Calculated properties

TiSnSe3 (Pnma) by r²SCAN+rVV10 → net magnetic moment 0.00 μB per atom
CaNb₂O₄ (Pbcm) by HSE06 → net magnetic moment 0.00 μB per atom
normal spinel magnesium aluminum oxide by LDA → net magnetic moment 0.00 μB per atom
CoAs (Pnma) by PBEsol → net magnetic moment 0.00 μB per atom